First-principles data

- wurtzite ZnO co-doped with Li (16.7% of cation sites) and Y (16.7% of cation sites), stress-free, Zn32Li8Y8O48 SQS supercell, one configuration, monodomain: r2SCAN (remark: not checked against measurements) e33 1.60 C/m2, e31 -0.50 C/m2, e15 -0.39 C/m2, clamped-film piezoelectric coefficient e31,f -1.40 C/m2
- polar orthorhombic (space group No. 29) ZrO2 co-substituted with La (6.25% of cation sites) and Ga (6.25% of cation sites) plus compensating O-site vacancies (3.12% of O sites), zero stress, single Zr28La2Ga2O62 SQS, single domain, axis 1 ∥ long axis, axis 3 ∥ P (fluorite reference): r2SCAN (remark: not checked against measurements; the polar phase is strongly distorted) e33 -0.83 C/m2, e31 0.19 C/m2, e32 -2.15 C/m2, e15 -0.08 C/m2, e24 0.92 C/m2
- wurtzite AlN co-doped with Be (16.7% of cation sites) and Ge (16.7% of cation sites), stress-free, Al32Be8Ge8N48 SQS supercell, one configuration, monodomain: PBEsol (remark: not checked against measurements) e33 1.26 C/m2, e31 -0.49 C/m2, e15 -0.27 C/m2, clamped-film piezoelectric coefficient e31,f -0.83 C/m2
- polar orthorhombic (Pca21) HfO2 with Gd on 6.25% of the cation sites and Nb on 6.25% of the cation sites, zero stress, single Hf28Gd2Nb2O64 SQS, single domain, axis 1 ∥ long axis, axis 3 ∥ P (fluorite reference): LDA (remark: not checked against measurements) e33 -1.56 C/m2, e31 -1.37 C/m2, e32 -1.42 C/m2, e15 -0.17 C/m2, e24 0.77 C/m2